Computed values

When KAg₃Sn₄Si₆As₁₂ in #160 (temperature: 300, bands: hse06, carriers: holes, doping: 19) is calculated with perturbation theory (r²SCAN), the electronic dielectric constant supplied to AMSET is 14.2.
We ran perturbation theory (r²SCAN) on MgCdSb₄ in #5 and found that its electronic dielectric constant supplied to AMSET is 15.6.
When TlCu₃S₂ in #60 is calculated with perturbation theory (r²SCAN), the electronic dielectric constant supplied to AMSET is 13.1.
When Mg₄GeO₆ in #166 (temperature: 300, bands: hse06, carriers: electrons, doping: 19) is calculated with perturbation theory (r²SCAN), the electronic dielectric constant supplied to AMSET is 3.0.
We ran perturbation theory (r²SCAN) on Sn₅SeS₄ in #36 (temperature: 600, bands: hse06, carriers: holes, doping: 19) and found that its electronic dielectric constant supplied to AMSET is 10.8.
We ran perturbation theory (r²SCAN) on Fe2ZnGa4Ge in Pnnm (temperature: 600, bands: hse06, carriers: holes, doping: 19) and found that its electronic dielectric constant supplied to AMSET is 23.1.
When HgIn2Se4 in P-42m (temperature: 600, bands: hse06, carriers: holes, doping: 19) is calculated with perturbation theory (r²SCAN), the electronic dielectric constant supplied to AMSET is 7.7.
We ran perturbation theory (r²SCAN) on KSnSb in #156 (temperature: 600, bands: hse06, carriers: electrons, doping: 19) and found that its electronic dielectric constant supplied to AMSET is 10.1.
When MgCdSb₂ in #14 (temperature: 600, bands: hse06, carriers: electrons, doping: 19) is calculated with perturbation theory (r²SCAN), the electronic dielectric constant supplied to AMSET is 15.5.
When RaPo in Fm-3m (temperature: 600, bands: hse06, carriers: electrons, doping: 19) is calculated with perturbation theory (r²SCAN), the electronic dielectric constant supplied to AMSET is 5.9.
When HgZn₃Sb₈ in #4 (temperature: 600, bands: hse06, carriers: electrons, doping: 19) is calculated with perturbation theory (r²SCAN), the electronic dielectric constant supplied to AMSET is 13.9.
We ran perturbation theory (r²SCAN) on Pb₃Cd₂O₈ in #186 (temperature: 900, bands: hse06, carriers: electrons, doping: 19) and found that its electronic dielectric constant supplied to AMSET is 5.6.
We ran perturbation theory (r²SCAN) on Ag₂MgSnTe₄ in #82 (temperature: 300, bands: hse06, carriers: holes, doping: 19) and found that its electronic dielectric constant supplied to AMSET is 9.4.
When Li₂BaSiSe₄ in #121 (temperature: 300, bands: hse06, carriers: holes, doping: 19) is calculated with perturbation theory (r²SCAN), the electronic dielectric constant supplied to AMSET is 4.9.
When YAuTe₂ in #113 (temperature: 600, bands: hse06, carriers: holes, doping: 19) is calculated with perturbation theory (r²SCAN), the electronic dielectric constant supplied to AMSET is 12.4.
We ran perturbation theory (r²SCAN) on KTlIn₂TeSe₃ in #5 (temperature: 600, bands: hse06, carriers: electrons, doping: 19) and found that its electronic dielectric constant supplied to AMSET is 7.4.
We ran perturbation theory (r²SCAN) on AgCuB₂Se₄ in #17 (temperature: 900, bands: hse06, carriers: electrons, doping: 19) and found that its electronic dielectric constant supplied to AMSET is 8.5.
We ran perturbation theory (r²SCAN) on ScAsTe₃ in #62 (temperature: 600, bands: hse06, carriers: holes, doping: 19) and found that its electronic dielectric constant supplied to AMSET is 14.4.
We ran perturbation theory (r²SCAN) on BiInTe in #62 (temperature: 600, bands: hse06, carriers: electrons, doping: 19) and found that its electronic dielectric constant supplied to AMSET is 13.0.
When BaHfTe₃ in #62 (temperature: 600, bands: hse06, carriers: electrons, doping: 19) is calculated with perturbation theory (r²SCAN), the electronic dielectric constant supplied to AMSET is 13.1.
We ran perturbation theory (r²SCAN) on Y₃AgCuAuTe₆ in #1 and found that its electronic dielectric constant supplied to AMSET is 9.9.
When AgInTe₂ in #33 (temperature: 900, bands: hse06, carriers: holes, doping: 19) is calculated with perturbation theory (r²SCAN), the electronic dielectric constant supplied to AMSET is 9.1.
We ran perturbation theory (r²SCAN) on CuAuSiTe3 in Cc (temperature: 600, bands: hse06, carriers: electrons, doping: 19) and found that its electronic dielectric constant supplied to AMSET is 14.9.
We ran perturbation theory (r²SCAN) on Zn₁₃Sb₁₀ in #5 (temperature: 600, bands: hse06, carriers: holes, doping: 19) and found that its electronic dielectric constant supplied to AMSET is 25.2.